1. Y2AlInN4 (Pmm2): DFT (r2SCAN) m$_{e}$* 0.47 m₀
2. Zn$_{2}$PI (P3m1, no. 156): PET-OMat-S (machine-learned potential) E$_{f}$ -0.36 eV/atom
3. In$_{3}$AsSb$_{2}$ (I$\bar{4}$m2, no. 119), (100) facet, 9.1 Å slab: DFT-PBEsol ionization potential (IP) 4.61 eV
4. GaAl$_{2}$AsSb$_{2}$ (Cm, no. 8), neutral antisite Ga on the Sb sublattice, 30-site supercell, all Δμ = 0 relative to the elemental phases: PET-OMat-S+D3(BJ) (machine-learned potential) formation enthalpy 1.70 eV
5. Ba$_{2}$LaTaO$_{6}$ (R$\bar{3}$, no. 148), neutral Ta self-interstitial, 30-atom supercell: RPBE net spin magnetisation per cell 1 Bohr magnetons, largest on-site spin moment 0.488 Bohr magnetons
6. CdZrNi$_{2}$In (Cmmm, no. 65): DFT (LDA) E$_{f}$ -0.22 eV/atom
7. Sc$_{2}$InN$_{3}$ (Immm, no. 71): PET-OMat-S (machine-learned potential) mixing energy relative to ScN and InN in the Fm$\bar{3}$m structure 39.59 meV/atom
8. Sc$_{6}$CdIn (P$\bar{6}$m2, no. 187), Al incorporated on the In sublattice, 1 out of 6: DFT-PBEsol substitution energy 0.19 eV
9. Sr3CaPd4In2 (P1): DFT (LDA) density of states within about 0.4 eV of the Fermi energy 0.450 states/eV per atom, mixing energy relative to Sr$_{2}$Pd$_{2}$In and Ca$_{2}$Pd$_{2}$In in the C2/c structure 6.410 meV/atom
10. Li$_{6}$SbBi (R$\bar{3}$m, no. 166), Mg incorporated on the Li sublattice (next to 1 Bi, 10 Li and 3 Sb), -0.5% biaxial strain in the (0001) plane (cubic {111}), 1 in 24 substituted: DFT-PBEsol (remark: doubtful) substitution energy 1.20 eV
11. Hf$_{2}$TiC$_{3}$ (P$\bar{3}$m1, no. 164): DFT-PBE a 3.225 Å, lattice parameter c 7.866 Å
12. ordered W$_{0.5}$Mo$_{0.5}$N (Pmc2$_{1}$, no. 26): DFT-PBEsol density of states within about 0.4 eV of the Fermi energy 0.405 states/eV per atom
13. L10 NiPt (P4/mmm), (110) surface, 7.7 Å film: DFT (LDA) E$_{vac}$ − E$_{F}$ 5.33 eV
14. Nb$_{2}$CN (P$\bar{3}$m1, no. 164), neutral vacancy on the Nb sublattice, 36-site supercell, all Δμ = 0 relative to the elemental phases: revPBE (remark: doubtful: it includes the strain energy of another functional's geometry) formation enthalpy 3.30 eV
15. MnFe (Pm$\bar{3}$m, no. 221), (110) facet, 11.6 Å slab: MEAM (force field) surface formation energy 1.85 J m-2
16. Fe$_{2}$Co$_{3}$Al (P4/mmm, no. 123), (110) facet, 4.0 Å slab: DFT-PBE surface formation energy 2.15 J m-2
17. ordered HfS$_{0.5}$Se$_{0.5}$Te (Cm, no. 8), 2D sheet, 4L: PBE+D3(BJ) mean nearest-neighbour distance 2.671 Å, distance between the outermost atomic planes 23.23 Å, mean interlayer distance 6.477 Å
18. 3C-SiC (F-43m), Sb substituting for C, 1 in 27: DFT (LDA) (remark: doubtful) net spin magnetisation per cell 0.002 Bohr magnetons, largest on-site spin moment 0.000 Bohr magnetons
19. B1 rubidium chloride, (001) facet, 6.7 Å slab: HSE06@PBE ionization potential (IP) 7.00 eV
20. Nb2Mo3 (C2/m): PET-MAD-S 1.6 (machine-learned potential) lowest ω$_{opt}$(Γ) (< 0 if imaginary) 124.3 1/cm
21. HfZrCN (R3m, no. 160), neutral antisite C on the N sublattice, 28-site supercell, all Δμ = 0 relative to the elemental phases: SevenNet-l3i5 (machine-learned potential) formation enthalpy 1.78 eV
22. wurtzite cadmium(II) telluride (P6$_{3}$mc, no. 186), (10$\bar{1}$0) facet, 15.8 Å slab: MS2 (remark: doubtful: it includes the strain energy of another functional's geometry) surface formation energy 0.24 J m-2
23. BiSbSe$_{3}$ (R3m, no. 160), 2D sheet, 1-layer-thick film: DFT (r2SCAN) (remark: doubtful) ionization potential (IP) 5.82 eV
24. ordered Sn$_{0.5}$Si$_{0.125}$Ge$_{0.375}$O$_{2}$ (Immm, no. 71): MACE-MPA-0 (machine-learned potential) bulk modulus K 196 GPa
25. anhydrous calcium sulfate (CaSO$_{4}$) (F$\bar{4}$3m, no. 216), (110) facet, 9.0 Å slab: DFT-PBEsol surface formation energy 0.40 J m-2
26. Ba$_{2}$ZnGe$_{2}$O$_{7}$ (P$\bar{4}$2$_{1}$m, no. 113), Sb incorporated on the Ge sublattice, 1 out of 4: DFT (LDA) net spin magnetisation per cell 1 Bohr magnetons, largest on-site spin moment 0.146 Bohr magnetons
27. vanadium(III) nitride (VN) (F$\bar{4}$3m, no. 216), (110) facet, 10.8 Å slab: DFT (LDA) mean nearest-neighbour distance 1.844 Å, height difference between the highest and lowest nuclei in the film 9.545 Å, closest atom–atom distance 1.787 Å
28. KNaSe (F$\bar{4}$3m, no. 216): DFT-PBE computed band-gap energy 2.14 eV
29. A-type Y2O3 (P-3m1), (11-20) surface, 11.0 Å film: DFT-PBE CBM depth below vacuum 1.55 eV [observed: Y2O3 (Ia-3): electron affinity = 1.84 eV]
30. Cs$_{2}$PtC$_{2}$ (P$\bar{3}$m1, no. 164), neutral vacancy on the Cs sublattice, 30-site supercell, all Δμ = 0 relative to the elemental phases: PET-OMat-S (machine-learned potential) formation enthalpy 0.93 eV
31. Zr$_{4}$S$_{5}$O$_{3}$ (Pm, no. 6): SevenNet-l3i5 (machine-learned potential) E$_{f}$ -2.02 eV/atom
32. Si$_{6}$SnGe$_{5}$ (P31m, no. 157): DFT-PBE bulk modulus K 70 GPa